Compound & Space group & System & Theory & Result \\
\hline
AuAgCuIn & P3m1 & (11-20) facet, 4.5 Å film & r2SCAN & average nearest-neighbor distance ⟨dNN⟩ 2.607 Å; film thickness measured between the outermost atomic centers 3.774 Å; shortest nearest-neighbor distance 2.372 Å \\
Ca3Al2O6 & I4/mmm & (101) facet, 3.6 Å film & HSE06 & average nearest-neighbor distance ⟨dNN⟩ 1.939 Å; film thickness measured between the outermost atomic centers 3.292 Å; shortest nearest-neighbor distance 1.763 Å \\
CaTl3 & Pm-3m & (311) facet, 7.2 Å film & r2SCAN & average nearest-neighbor distance ⟨dNN⟩ 3.211 Å; film thickness measured between the outermost atomic centers 5.739 Å; shortest nearest-neighbor distance 3.179 Å \\
SrCa3Rh & P-1 & (001) surface, 21.1 Å film & r2SCAN & average nearest-neighbor distance ⟨dNN⟩ 2.826 Å; film thickness measured between the outermost atomic centers 20.82 Å; shortest nearest-neighbor distance 2.620 Å \\
Ba2CaBiO6 & R-3 & (11-20) facet, 6.1 Å film & r2SCAN & average nearest-neighbor distance ⟨dNN⟩ 2.187 Å; film thickness measured between the outermost atomic centers 5.215 Å; shortest nearest-neighbor distance 2.030 Å \\
Ca4InSb & P4/mmm & (101) facet, 12.9 Å film & r2SCAN & average nearest-neighbor distance ⟨dNN⟩ 3.213 Å; film thickness measured between the outermost atomic centers 10.80 Å; shortest nearest-neighbor distance 3.136 Å \\
Y3Ag2Al & P4/mmm & (110) surface, 7.5 Å film & r2SCAN & average nearest-neighbor distance ⟨dNN⟩ 3.061 Å; film thickness measured between the outermost atomic centers 5.138 Å; shortest nearest-neighbor distance 2.945 Å \\
PdZn5 & Amm2 & (010) surface, 7.0 Å film & r2SCAN & average nearest-neighbor distance ⟨dNN⟩ 2.535 Å; film thickness measured between the outermost atomic centers 6.164 Å; shortest nearest-neighbor distance 2.481 Å \\
Nb2TiMoC4 & I-4m2 & (100) facet, 8.8 Å film & r2SCAN & average nearest-neighbor distance ⟨dNN⟩ 2.097 Å; film thickness measured between the outermost atomic centers 6.701 Å; shortest nearest-neighbor distance 1.961 Å \\
CaY2Cu & P4/mmm & (110) facet, 12.4 Å film & r2SCAN & average nearest-neighbor distance ⟨dNN⟩ 3.058 Å; film thickness measured between the outermost atomic centers 10.53 Å; shortest nearest-neighbor distance 2.800 Å \\
RbO3 & P21/c & (010) facet, 8.5 Å film & PBEsol & average nearest-neighbor distance ⟨dNN⟩ 1.713 Å; film thickness measured between the outermost atomic centers 6.819 Å; shortest nearest-neighbor distance 1.318 Å \\
RbCaSb & P4/nmm & (100) facet, 13.3 Å film & HSE06 & average nearest-neighbor distance ⟨dNN⟩ 3.287 Å; film thickness measured between the outermost atomic centers 10.67 Å; shortest nearest-neighbor distance 3.011 Å \\
Ni2Sn3 & - & film, in (0001) orientation,, about 12 Å thick, with Al for the outermost Sn & PBEsol & average nearest-neighbor distance ⟨dNN⟩ 2.515 Å; thickness excluding van der Waals radii 9.972 Å; substituent–host nearest-neighbor distance in the film 2.498 Å \\
MgGaNO & Pca21 & (100) facet, 14.0 Å film & HSE06 & average nearest-neighbor distance ⟨dNN⟩ 1.907 Å; film thickness measured between the outermost atomic centers 12.26 Å; shortest nearest-neighbor distance 1.789 Å \\
Ti2Al & P-62m & (10-10) facet, 17.3 Å film & r2SCAN & average nearest-neighbor distance ⟨dNN⟩ 2.758 Å; film thickness measured between the outermost atomic centers 16.01 Å; shortest nearest-neighbor distance 2.710 Å \\
ordered Mg0.2Hg0.6Zn0.2Te & R3m & (11-20) facet, 4.5 Å film & HSE06 & average nearest-neighbor distance ⟨dNN⟩ 2.699 Å; film thickness measured between the outermost atomic centers 2.877 Å; shortest nearest-neighbor distance 2.583 Å \\
ZrPdIn2 & Cmcm & (001) facet, 13.9 Å film & r2SCAN & average nearest-neighbor distance ⟨dNN⟩ 2.756 Å; film thickness measured between the outermost atomic centers 13.27 Å; shortest nearest-neighbor distance 2.670 Å \\
CaY2Au2CuIn3 & Amm2 & (110) facet, 7.1 Å film & r2SCAN & average nearest-neighbor distance ⟨dNN⟩ 2.819 Å; film thickness measured between the outermost atomic centers 6.370 Å; shortest nearest-neighbor distance 2.556 Å \\
ordered TaW0.5Mo0.5 & P4mm & (110) facet, 4.5 Å film & r2SCAN & average nearest-neighbor distance ⟨dNN⟩ 2.597 Å; film thickness measured between the outermost atomic centers 2.182 Å; shortest nearest-neighbor distance 2.552 Å \\
Ti3Nb3GeSi2 & - & (10-10) film, about 12 Å thick (on the ordered crystal's own axes), with Pt for the outermost Si & PBEsol & average nearest-neighbor distance ⟨dNN⟩ 2.573 Å; thickness excluding van der Waals radii 10.34 Å; substituent–host nearest-neighbor distance in the film 2.551 Å \\
Pd2AsTe & P21/c & (001) facet, 8.6 Å film & r2SCAN & average nearest-neighbor distance ⟨dNN⟩ 2.533 Å; film thickness measured between the outermost atomic centers 8.494 Å; shortest nearest-neighbor distance 2.434 Å \\
FeCoPtNi & R3m & (11-20) surface, 6.5 Å film & PBEsol & average nearest-neighbor distance ⟨dNN⟩ 2.395 Å; film thickness measured between the outermost atomic centers 5.369 Å; shortest nearest-neighbor distance 2.275 Å \\
MgHf2S4 & C2/m & (001) facet, 11.0 Å film & r2SCAN & average nearest-neighbor distance ⟨dNN⟩ 2.442 Å; film thickness measured between the outermost atomic centers 10.54 Å; shortest nearest-neighbor distance 2.290 Å \\
BaCuBiTe3 & P21/m & (010) facet, 4.4 Å film & HSE06 & average nearest-neighbor distance ⟨dNN⟩ 2.799 Å; film thickness measured between the outermost atomic centers 2.955 Å; shortest nearest-neighbor distance 2.535 Å \\